formula & symmetry & theory & result \\
\hline
TlVF$_{2}$ & R$\bar{3}$m & r2SCAN+U+rVV10 & Tl 6s partial density of states at the Fermi level per eV per Tl atom 0.083; Tl 6p partial density of states at the Fermi level per eV per Tl atom 0.65; V 3d partial density of states at the Fermi level per eV per V atom 0.015; F 2p partial density of states at the Fermi level per eV per F atom 0.007 \\
Ca$_{3}$Ir$_{2}$Ga$_{3}$ & Pnma & DFT-r2SCAN & elastic modulus c$_{11}$ 109 GPa; elastic modulus c$_{12}$ 66.3 GPa; elastic modulus c$_{13}$ 53.0 GPa; elastic modulus c$_{22}$ 145 GPa; elastic modulus c$_{23}$ 53.1 GPa; elastic modulus c$_{33}$ 87.3 GPa \\
Y$_{2}$IrB$_{10}$ & Pbam & DFT-r2SCAN & ε$_{2}$ at 0.5 eV excluding the intraband (Drude) term 13; ε$_{2}$ at 0.75 eV excluding the intraband (Drude) term 8.7; ε$_{2}$ at 1 eV excluding the intraband (Drude) term 8.8; ε$_{2}$ at 1.25 eV excluding the intraband (Drude) term 8.9; ε$_{2}$ at 1.5 eV excluding the intraband (Drude) term 9.7; ε$_{2}$ at 2 eV excluding the intraband (Drude) term 9.2 \\
Nb5VIr2 & P-4m2 & DFT-r2SCAN & unscreened Drude plasma frequency ħω_p 4.00 eV; smallest principal value of unscreened ħω_p 3.88 eV; lowest-energy plasmon 16.29 eV; plasmonic figure of merit −ε′/ε″ at 633 nm 0.08; solar energy absorption of an opaque layer 34 %; daylight transmission at 10 nm thickness 11 % \\
Pd$_{7}$Sb & Fm$\bar{3}$m & DFT-r2SCAN & DOS(E$_{F}$) (with SOC) 1.09 per eV per atom \\
K$_{2}$HI$_{2}$O$_{6}$Cl & Pca2$_{1}$ & DFT-r2SCAN & atomic volume 17.7 Å3/atom \\
Dy$_{4}$N$_{2}$Te$_{3}$ & P2$_{1}$/c & r2SCAN+rVV10 & mean Bader charge on dysprosium atoms 1.86 e; mean Bader charge on nitrogen atoms -1.79 e; mean Bader charge on tellurium atoms -1.29 e \\
Cs$_{3}$H$_{2}$I & P$\bar{3}$m1 & r2SCAN + SOC & energy separation of the spin-split valence bands 0.00 meV; linear spin-splitting coefficient for holes 0.00 eV Å; conduction-band spin splitting 0.00 meV; k-linear conduction-band spin-splitting coefficient 0.00 eV Å \\
CsKPdH$_{2}$ & I4mm & DFT-r2SCAN & DOS effective mass m$_{d}$* of the conduction band 1.2 m_e; effective density of states in the conduction band at 300 K 3.2e+19 per cm³; gap to the next-higher conduction band 1.26 eV; effective mass of holes 2.1 m_e; hole DOS mass m$_{dh}$ 4.1 m_e; effective density of states for holes at T = 300 K 2.1e+20 per cm³ \\
LiAuS & Fddd & DFT-r2SCAN & G 12.8 GPa; elastic modulus (E) 35.0 GPa; negative ratio of transverse to axial strain 0.36; ρ 6.85 g/cc; inverse volume compressibility 42.9 GPa; universal elastic anisotropy index 0.39 \\
YCu$_{3}$Zn & I4mm & DFT-r2SCAN & real part of the relative permittivity at 633 nm -13; ε$_{2}$ at 633 nm 8.0 \\
potassium pentafluoroantimonate(III) (K$_{2}$SbF$_{5}$) & P2$_{1}$/c & r2SCAN shifted to the HSE06 gap & principal refractive index at 589 nm (axis close to the bc-plane normal) 1.52; RI at 589 nm (6° from the c axis) 1.58; b-axis refractive index at 589 nm 1.58 \\
Ba$_{2}$Mg$_{4}$InSn$_{3}$ & P$\bar{4}$m2 & DFT-r2SCAN & reflectance at a wavelength of 450 nm 53 %; reflectance at a wavelength of 550 nm 50 %; reflectance at a wavelength of 633 nm 41 %; reflectance at a wavelength of 650 nm 40 % \\
Pd4Ag3Te & I4/mmm & DFT-r2SCAN & number of 4d electrons per palladium atom in filled states 9.4; DOS-weighted average of E − E$_{F}$ over occupied Pd 4d states -2.55 eV; number of 4d electrons per silver atom in filled states 9.8; DOS-weighted average of E − E$_{F}$ over occupied Ag 4d states -4.45 eV; number of 5s electrons per tellurium atom in filled states 1.8; DOS-weighted average of E − E$_{F}$ over occupied Te 5s states -12.46 eV \\
Tl$_{3}$AgCr$_{4}$O$_{14}$ & C2/c & DFT-r2SCAN & m$_{h}$* (14° from a*) 11 m_e; b-axis hole effective mass 12 m_e; hole effective mass m$_{h}$* at 14° from [001] 33 m_e \\
C$_{28}$H$_{22}$Cl$_{4}$N$_{2}$Pt & P$\bar{1}$ & r2SCAN+rVV10 & elastic modulus c$_{11}$ 12.9 GPa; elastic modulus c$_{12}$ 7.3 GPa; elastic modulus c$_{13}$ 8.5 GPa; elastic modulus c$_{22}$ 24.8 GPa; elastic modulus c$_{23}$ 9.0 GPa; elastic modulus c$_{33}$ 24.6 GPa \\